First-principles data

Compound & System & Theory & Remark & Result \\
\hline
clean Mo(110) surface & Ru atom (bonded to 7 C, and to Mo of the surface) of intact adsorbed tricarbonyl(1,3-cyclohexadiene)ruthenium, surface concentration Γ = 0.89 nm⁻² & r2SCAN+rVV10 & - & min. Ru-C bond distance 1.99 Å; distance from Ru to its farthest bonded C neighbor 2.26 Å; r(Ru_ads–Mo_surf) 2.74 Å; height above the topmost non-hydrogen atom of the adsorbate-free surface 2.3 Å \\
clean TiN(100) & Ru atom (bonded to 7 C) of intact adsorbed tricarbonyl(1,3-cyclohexadiene)ruthenium, surface concentration Γ = 0.86 nm⁻² & r2SCAN+rVV10 & - & min. Ru-C bond distance 1.87 Å; distance from Ru to its farthest bonded C neighbor 2.25 Å; height above the topmost non-hydrogen atom of the adsorbate-free surface 3.3 Å \\
gaseous (2,4-dimethylpentadienyl)(ethylcyclopentadienyl)ruthenium (Ru(EtCp)(dmpd)) & Ru atom (bonded to 10 C), isolated molecule & r2SCAN+rVV10 & - & min. Ru-C bond distance 2.15 Å; distance from Ru to its farthest bonded C neighbor 2.23 Å \\
a-SiO2 with OH coverage of 4.1 nm⁻² & Ru atom (in a molecule with no bond to the surface; bonded to 8 C) of intact adsorbed RuCpEt(CO)2, surface concentration Γ = 0.69 nm⁻² & r2SCAN+rVV10 & one small patch, and a learned potential made the glass; the surface is metastable, as it has a lower form & min. Ru-C bond distance 1.82 Å; distance from Ru to its farthest bonded C neighbor 2.30 Å; height above the topmost non-hydrogen atom of the adsorbate-free surface -0.1 Å \\